First-principles data

## solid Sb4O6 (SMILES [O]1[Sb]2[O][Sb]3[O][Sb]1[O][Sb]([O]2)[O]3), molecular crystal, space group Fd-3m, 2 formula units per primitive cell
rev-vdW-DF2 results
average length of the Sb–O bonds: 2.015 angstrom
shortest Sb···O contact between neighbouring molecules: 2.88 angstrom
shortest Sb···Sb contact between neighboring molecules: 3.94 angstrom
shortest O···O contact between neighboring molecules: 2.94 angstrom